Computed values

Q: What does r²SCAN give for an O atom (bonded to 3 Ga; 2.93 Å from the defect) at an O vacancy holding one H (charge +1; as H on metal; the missing O was bonded to 3 Ga; nearest metals Ga at 1.7 Å, Ga at 2.3 Å, Ga at 2.5 Å, Ga at 2.9 Å and Ga at 3.3 Å) in amorphous Ga-Zn oxide (Ga:Zn = 5:1) (remark: not checked against measurements; a learned potential made the glass; without the cell's charged background, about 0.2 eV higher per unit of positive charge; with the core hole its sign may differ)?
A: The initial-state O 1s binding energy relative to the average for oxygen in the defect-free film is -0.75 eV and the initial-state contribution to the O 1s binding energy shift, referenced to the same atom with no defect present is -0.04 eV.

Task: estimate the r²SCAN result for an O atom (bonded to 2 Ga and 1 Zn; 3.62 Å from the defect) at an O vacancy (charge +2; the missing O was bonded to 2 Ga and 2 Zn; nearest metals Ga at 1.8 Å, Ga at 2.0 Å, Zn at 2.1 Å, Zn at 2.6 Å and Zn at 3.4 Å) in amorphous Ga-Zn mixed oxide with a molar Ga-to-Zn ratio of 1:1 (remark: not checked against measurements; a learned potential made the glass; without the cell's charged background, about 0.2 eV higher per unit of positive charge; with the core hole its sign may differ).
Answer: initial-state O 1s binding energy relative to the average for oxygen in the defect-free film 0.55 eV and initial-state contribution to the O 1s binding energy shift, referenced to the same atom with no defect present 0.16 eV

Task: estimate the r²SCAN result for an O atom (bonded to 1 In and 2 Ga; 2.37 Å from the defect) at interstitial H (charge -1; as a hydroxyl; nearest metals Ga at 2.4 Å, Ga at 2.4 Å, Ga at 2.5 Å, In at 2.6 Å and Ga at 3.1 Å) in amorphous In-Ga mixed oxide with a molar In-to-Ga ratio of 1:2 (remark: not checked against measurements; a learned potential made the glass; metals trap two of the electrons, and in HSE06 such forms are almost never as stable as charge +1; includes a lasting rearrangement of the glass; without the cell's charged background, about 0.2 eV higher per unit of positive charge; with the core hole its sign may differ).
Answer: initial-state O 1s binding energy relative to the average for oxygen in the defect-free film -0.69 eV and initial-state contribution to the O 1s binding energy shift, referenced to the same atom with no defect present -0.23 eV

Q: What does r²SCAN give for an O atom (bonded to 2 Ga and 1 Zn; 3.76 Å from the defect) at interstitial H (charge -1; as a hydroxyl; nearest metals Zn at 2.4 Å, Ga at 2.4 Å, Zn at 2.5 Å, Zn at 2.6 Å and Ga at 2.6 Å) in amorphous In-Ga-Zn oxide (In:Ga:Zn = 1:3:6) (remark: not checked against measurements; a learned potential made the glass; metals trap two of the electrons, and in HSE06 such forms are almost never as stable as charge +1; includes a lasting rearrangement of the glass; without the cell's charged background, about 0.2 eV higher per unit of positive charge; with the core hole its sign may differ)?
A: The initial-state O 1s binding energy relative to the average for oxygen in the defect-free film is 0.20 eV and the initial-state contribution to the O 1s binding energy shift, referenced to the same atom with no defect present is -0.10 eV.

Q: What does r²SCAN give for an O atom (bonded to 2 In and 2 Zn; 3.35 Å from the defect) at an O vacancy (charge 0; the missing O was bonded to 1 In, 1 Ga and 2 Zn; nearest metals Ga at 1.6 Å, Zn at 1.7 Å, In at 2.1 Å, Zn at 2.6 Å and Ga at 3.3 Å) in non-crystalline In–Ga–Zn oxide with [In]:[Ga]:[Zn] = 1:1:4 (remark: not checked against measurements; a learned potential made the glass; with the core hole its sign may differ)?
A: The initial-state O 1s binding energy relative to the average for oxygen in the defect-free film is -0.10 eV and the initial-state contribution to the O 1s binding energy shift, referenced to the same atom with no defect present is -0.09 eV.

Task: estimate the r²SCAN result for an O atom (bonded to 1 In, 1 Ga and 1 Zn; 3.42 Å from the defect) at an O vacancy holding one H (charge -1; as H on metal; the missing O was bonded to 2 Ga and 1 Zn; nearest metals Ga at 1.5 Å, Ga at 1.7 Å, Zn at 2.3 Å, Ga at 3.2 Å and Ga at 3.3 Å) in non-crystalline In–Ga–Zn oxide with [In]:[Ga]:[Zn] = 1:3:2 (remark: not checked against measurements; a learned potential made the glass; metals trap two of the electrons, and in HSE06 such forms are almost never as stable as charge +1; without the cell's charged background, about 0.2 eV higher per unit of positive charge; with the core hole its sign may differ).
Answer: initial-state O 1s binding energy relative to the average for oxygen in the defect-free film 0.04 eV and initial-state contribution to the O 1s binding energy shift, referenced to the same atom with no defect present 0.02 eV

Task: estimate the r²SCAN result for an O atom (bonded to 1 In and 2 Ga; 3.41 Å from the defect) at interstitial H (charge +1; as a hydroxyl; nearest metals Ga at 2.4 Å, In at 2.5 Å, In at 2.8 Å, In at 2.9 Å and In at 3.0 Å) in amorphous In-Ga-Zn oxide (In:Ga:Zn = 3:2:1) (remark: not checked against measurements; a learned potential made the glass; without the cell's charged background, about 0.2 eV higher per unit of positive charge; with the core hole its sign may differ).
Answer: initial-state O 1s binding energy relative to the average for oxygen in the defect-free film 0.31 eV and initial-state contribution to the O 1s binding energy shift, referenced to the same atom with no defect present 0.14 eV

Task: estimate the r²SCAN result for an O atom (bonded to 4 In; 3.13 Å from the defect) at interstitial H (charge -1; as a hydroxyl; nearest metals In at 2.3 Å, In at 2.6 Å, In at 2.7 Å, In at 2.9 Å and In at 3.0 Å) in In2O3 in the amorphous state (remark: not checked against measurements; a learned potential made the glass; metals trap two of the electrons, and in HSE06 such forms are almost never as stable as charge +1; includes a lasting rearrangement of the glass; without the cell's charged background, about 0.2 eV higher per unit of positive charge; with the core hole its sign may differ).
Answer: initial-state O 1s binding energy relative to the average for oxygen in the defect-free film 0.09 eV and initial-state contribution to the O 1s binding energy shift, referenced to the same atom with no defect present 0.25 eV

Task: estimate the r²SCAN result for an O atom (bonded to 1 Ga and 2 Zn; 2.87 Å from the defect) at an O vacancy (charge +2; the missing O was bonded to 2 Ga and 1 Zn; nearest metals Ga at 2.1 Å, Zn at 2.6 Å, Zn at 3.0 Å, Ga at 3.3 Å and Zn at 3.4 Å) in amorphous Ga-Zn mixed oxide with a molar Ga-to-Zn ratio of 1:5 (remark: not checked against measurements; a learned potential made the glass; without the cell's charged background, about 0.2 eV higher per unit of positive charge; with the core hole its sign may differ).
Answer: initial-state O 1s binding energy relative to the average for oxygen in the defect-free film 0.67 eV and initial-state contribution to the O 1s binding energy shift, referenced to the same atom with no defect present 0.74 eV

Task: estimate the r²SCAN result for an O atom (bonded to 1 In, 1 Ga and 1 Zn; 3.28 Å from the defect) at an O vacancy (charge 0; the missing O was bonded to 1 In and 2 Ga; nearest metals Ga at 1.5 Å, In at 1.9 Å, Ga at 2.4 Å, Ga at 3.3 Å and Ga at 3.7 Å) in non-crystalline In–Ga–Zn oxide with [In]:[Ga]:[Zn] = 2:3:1 (remark: not checked against measurements; a learned potential made the glass; with the core hole its sign may differ).
Answer: initial-state O 1s binding energy relative to the average for oxygen in the defect-free film 0.09 eV and initial-state contribution to the O 1s binding energy shift, referenced to the same atom with no defect present -0.10 eV

Q: What does r²SCAN give for an O atom (bonded to 3 Ga; 3.97 Å from the defect) at an O vacancy with two H 4.2 and 7.2 Å away (charge +2; as one H on metal and a hydroxyl; the missing O was bonded to 3 Ga; the metals nearest to the vacant site are Ga at 1.9 Å, Ga at 2.2 Å, Ga at 2.3 Å, Ga at 3.0 Å and Ga at 3.0 Å) in amorphous In-Ga mixed oxide with a molar In-to-Ga ratio of 1:5 (remark: not checked against measurements; a learned potential made the glass; without the cell's charged background, about 0.2 eV higher per unit of positive charge; with the core hole its sign may differ)?
A: The initial-state O 1s binding energy relative to the average for oxygen in the defect-free film is -1.03 eV and the initial-state contribution to the O 1s binding energy shift, referenced to the same atom with no defect present is 0.22 eV.

Task: estimate the r²SCAN result for an O atom (bonded to 2 In and 2 Zn; 3.27 Å from the defect) at an O vacancy holding one H (charge +1; as H on metal; the missing O was bonded to 1 In and 3 Zn; nearest metals Zn at 2.0 Å, Zn at 2.2 Å, In at 2.6 Å, Zn at 2.7 Å and Zn at 3.2 Å) in amorphous In-Zn oxide (In:Zn = 1:5) (remark: not checked against measurements; a learned potential made the glass; without the cell's charged background, about 0.2 eV higher per unit of positive charge; with the core hole its sign may differ).
Answer: initial-state O 1s binding energy relative to the average for oxygen in the defect-free film 0.06 eV and initial-state contribution to the O 1s binding energy shift, referenced to the same atom with no defect present 0.29 eV